Simulation summary

Zr3CN [R3m, #160], point defect Ti_Zr (next to 3 N), 1-in-21 replacement by PBEsol → density of electronic states g(E) within roughly 0.4 eV on either side of the Fermi level 0.545 states/eV per atom, spin polarization P close to the Fermi level -2.50 %, total spin magnetic moment of the cell 1.388 μB, largest single-site spin moment (m_max) 0.062 μB
ordered Na0.5Li0.5O [P-6m2, #187] by OFR2 → atomic volume 10.8 Å^3/atom
Rh2CoAl3 [P4/mmm] by HISS → calculated electronic band gap 0.00 eV
Sn4Zn4Cu8TeS11Se4 [P1, #1] by HSE06 → calculated largest Eg near the Fermi energy 1.190 eV, calculated gap between the highest occupied and lowest unoccupied levels 1.190 eV
PtPd8Te6 [Cm, #8], dopants close together by r²SCAN+SOC → density of electronic states g(E) within roughly 0.4 eV on either side of the Fermi level 0.534 states/eV per atom
InGa7Se5S3 [P1], Br substituting for S (site 3 of 3), 1 in 6 by r²SCAN+rVV10 → total spin magnetic moment of the cell 0.997 μB, largest single-site spin moment (m_max) 0.131 μB
Zn2Ir4TiHf [P4/mmm, #123], point defect V_Hf⁰, 32 atoms per supercell, pure elements as reference by vdW-DF-cx (remark: doubtful: it includes the strain energy of another functional's geometry) → ΔEf 5.73 eV
Ga2ZrHf5O2 [Amm2, #38] by r2SCAN → mean nearest-neighbour (NN) distance of hafnium for a coordination number of 2 2.292 Å